## Cs4CdSc2Cl12 (No. 166)
PET-OMAD-S (machine-learned potential) results
formation enthalpy: -2.02 eV/atom